Simulation summary

Sr2Pt4Ga3Sn [P-4m2, tetragonal]; r²SCAN; cell parameter a 4.495 angstrom; lattice parameter c 10.20 angstrom
ScPd5In4 [P4/mmm, tetragonal]; r²SCAN; cell parameter a 3.306 angstrom; lattice parameter c 16.05 angstrom
La7Rh3 [P63mc, hexagonal]; r²SCAN; cell parameter a 10.09 angstrom; lattice parameter c 6.652 angstrom [expt.: a = 10.145, c = 6.434 Å (D10_2 type, X-ray diffraction)]
Mg2Pb5Se7 [P-1, triclinic], Au atom occupying a Mg lattice site (Au_Mg), 1 in 4; r²SCAN; cell parameter a 4.181 angstrom; lattice constant b 7.317 angstrom; lattice parameter c 13.03 angstrom; mean distance between the dopant and its 6 nearest neighbours 2.926 angstrom; relative change in mean atomic volume 0.495 %